triclinic C$_{20}$H$_{44}$N$_4$NiO$_4$P$_2$S$_4$ [P$\bar{1}$, triclinic] / r2SCAN+rVV10 / field gradient Vzz (Ni) -19.1 ×10²¹ V/m² / field gradient's asymmetry (Ni) 0.22 / quadrupole coupling size (Ni) 74.7 MHz / highest NQR line (Ni) 37.7 MHz / field gradient Vzz (P) -3.22 ×10²¹ V/m² / field gradient's asymmetry (P) 0.11
tetragonal Ba$_5$Ga$_2$Sn [I4/mcm, tetragonal] / r2SCAN / field gradient Vzz (Ga) -5.38 ×10²¹ V/m² / field gradient's asymmetry (Ga) 0.16 / quadrupole coupling size (Ga) 22.2 MHz / highest NQR line (Ga) 11.2 MHz / field gradient Vzz (Sn) 3.25 ×10²¹ V/m² / field gradient's asymmetry (Sn) 0.00
triclinic C$_8$H$_{14}$CdCl$_2$N$_6$O$_2$ [P$\bar{1}$, triclinic] / r2SCAN+rVV10 / field gradient Vzz (Cd) -6.31 ×10²¹ V/m² / field gradient's asymmetry (Cd) 0.38
rhombohedral Y$_2$MgGeO$_6$ [R$\bar{3}$, rhombohedral] / r2SCAN / field gradient Vzz (Y) 11.8 ×10²¹ V/m² / field gradient's asymmetry (Y) 0.00 / field gradient Vzz (Mg) 0.70 ×10²¹ V/m² / field gradient's asymmetry (Mg) 0.00 / quadrupole coupling size (Mg) 3.36 MHz / highest NQR line (Mg) 1.01 MHz
tetragonal La$_2$Ni$_4$Sn$_3$Ge [P$\bar{4}$m2, tetragonal] / r2SCAN / field gradient Vzz (La) 2.66 ×10²¹ V/m² / field gradient's asymmetry (La) 0.45 / quadrupole coupling size (La) 13.3 MHz / highest NQR line (La) 2.78 MHz / field gradient Vzz (Ge) -8.45 ×10²¹ V/m² / field gradient's asymmetry (Ge) 0.00
Cs2LiTaSe4 [Fddd] / r2SCAN+rVV10 / field gradient Vzz (Se) 1.42 ×10²¹ V/m² / field gradient's asymmetry (Se) 0.42
rhombohedral La$_6$CoZnIn$_2$ [R$\bar{3}$, rhombohedral] / r2SCAN / field gradient Vzz (In) 5.70 ×10²¹ V/m² / field gradient's asymmetry (In) 0.00 / quadrupole coupling size (In) 106 MHz / highest NQR line (In) 17.7 MHz
triclinic Gd$_7$CoI$_{12}$ [P1, triclinic] / r2SCAN+rVV10 / field gradient Vzz (Co) 8.54 ×10²¹ V/m² / field gradient's asymmetry (Co) 0.48 / quadrupole coupling size (Co) 86.7 MHz / highest NQR line (Co) 18.1 MHz
Sr2LaPaO6 [P21/c] / r2SCAN / field gradient Vzz (Sr) -6.46 ×10²¹ V/m² / field gradient's asymmetry (Sr) 0.58 / quadrupole coupling size (Sr) 47.7 MHz / highest NQR line (Sr) 7.72 MHz / field gradient Vzz (La) 7.18 ×10²¹ V/m² / field gradient's asymmetry (La) 0.46
rhombohedral Zr$_2$AgZn$_{16}$ [R3m, rhombohedral] / r2SCAN / field gradient Vzz (Ag) -1.69 ×10²¹ V/m² / field gradient's asymmetry (Ag) 0.00
tetragonal Ca$_2$Pd$_5$SnGe$_2$ [P4/mbm, tetragonal] / r2SCAN / field gradient Vzz (Ca) -2.69 ×10²¹ V/m² / field gradient's asymmetry (Ca) 0.72 / quadrupole coupling size (Ca) 2.65 MHz / highest NQR line (Ca) 0.537 MHz / field gradient Vzz (Sn) 4.98 ×10²¹ V/m² / field gradient's asymmetry (Sn) 0.00
orthorhombic LaRhGa$_3$ [Cmcm, orthorhombic] / r2SCAN / field gradient Vzz (La) -4.72 ×10²¹ V/m² / field gradient's asymmetry (La) 0.04 / quadrupole coupling size (La) 23.5 MHz / highest NQR line (La) 5.04 MHz / field gradient Vzz (Rh) -3.92 ×10²¹ V/m² / field gradient's asymmetry (Rh) 0.69
orthorhombic ZrV$_6$Ga$_6$ [Immm, orthorhombic] / r2SCAN / field gradient Vzz (Zr) -1.93 ×10²¹ V/m² / field gradient's asymmetry (Zr) 0.63 / quadrupole coupling size (Zr) 8.22 MHz / highest NQR line (Zr) 2.31 MHz
Ba(SCN)2 [C2/c] / r2SCAN / field gradient Vzz (Ba) 7.88 ×10²¹ V/m² / field gradient's asymmetry (Ba) 0.92 / quadrupole coupling size (Ba) 45.0 MHz / highest NQR line (Ba) 25.4 MHz / field gradient Vzz (C) -3.56 ×10²¹ V/m² / field gradient's asymmetry (C) 0.13
hexagonal Rh$_6$In$_2$Sn$_3$B$_2$ [P$\bar{6}$2m, hexagonal] / r2SCAN / field gradient Vzz (Sn) -15.8 ×10²¹ V/m² / field gradient's asymmetry (Sn) 0.83
orthorhombic SrRh$_2$Al$_8$ [Pbam, orthorhombic] / r2SCAN / field gradient Vzz (Sr) -4.07 ×10²¹ V/m² / field gradient's asymmetry (Sr) 0.40 / quadrupole coupling size (Sr) 30.0 MHz / highest NQR line (Sr) 4.94 MHz
tetragonal BiThNSe$_2$ [P4/nmm, tetragonal] / r2SCAN+rVV10 / field gradient Vzz (Bi) -44.2 ×10²¹ V/m² / field gradient's asymmetry (Bi) 0.00 / quadrupole coupling size (Bi) 451 MHz / highest NQR line (Bi) 75.1 MHz / field gradient Vzz (Th) 37.0 ×10²¹ V/m² / field gradient's asymmetry (Th) 0.00
Zr2NiRuSb2 [I-42d] / r2SCAN / field gradient Vzz (Zr) 3.41 ×10²¹ V/m² / field gradient's asymmetry (Zr) 0.84 / quadrupole coupling size (Zr) 14.5 MHz / highest NQR line (Zr) 3.94 MHz / field gradient Vzz (Ni) -0.28 ×10²¹ V/m² / field gradient's asymmetry (Ni) 0.00
rhombohedral Na$_2$SrV$_2$O$_7$ [R32, rhombohedral] / r2SCAN / field gradient Vzz (Na) 2.41 ×10²¹ V/m² / field gradient's asymmetry (Na) 0.00 / quadrupole coupling size (Na) 6.06 MHz / highest NQR line (Na) 3.03 MHz / field gradient Vzz (Sr) -3.93 ×10²¹ V/m² / field gradient's asymmetry (Sr) 0.00
rhombohedral SrAg$_9$Sn$_2$ [R$\bar{3}$m, rhombohedral] / r2SCAN / field gradient Vzz (Sr) 2.01 ×10²¹ V/m² / field gradient's asymmetry (Sr) 0.00 / quadrupole coupling size (Sr) 14.8 MHz / highest NQR line (Sr) 2.47 MHz / field gradient Vzz (Sn) -6.55 ×10²¹ V/m² / field gradient's asymmetry (Sn) 0.00
tetragonal SrMgRuGa$_2$ [P4/mmm, tetragonal] / r2SCAN / field gradient Vzz (Ga) -19.7 ×10²¹ V/m² / field gradient's asymmetry (Ga) 0.37 / quadrupole coupling size (Ga) 81.6 MHz / highest NQR line (Ga) 41.8 MHz
hexagonal Mg$_2$IrAl [P6$_3$/mmc, hexagonal] / r2SCAN / field gradient Vzz (Mg) -0.97 ×10²¹ V/m² / field gradient's asymmetry (Mg) 0.00 / quadrupole coupling size (Mg) 4.67 MHz / highest NQR line (Mg) 1.40 MHz / field gradient Vzz (Al) 5.31 ×10²¹ V/m² / field gradient's asymmetry (Al) 0.00
monoclinic LiNb$_5$O$_8$ [P2$_1$/c, monoclinic] / r2SCAN / field gradient Vzz (Li) 0.23 ×10²¹ V/m² / field gradient's asymmetry (Li) 0.28 / quadrupole coupling size (Li) 0.224 MHz / highest NQR line (Li) 0.113 MHz
monoclinic Zr$_2$RhCu [P2$_1$/m, monoclinic] / r2SCAN / field gradient Vzz (Rh) 9.54 ×10²¹ V/m² / field gradient's asymmetry (Rh) 0.57 / field gradient Vzz (Cu) 3.55 ×10²¹ V/m² / field gradient's asymmetry (Cu) 0.53 / quadrupole coupling size (Cu) 18.9 MHz / highest NQR line (Cu) 9.88 MHz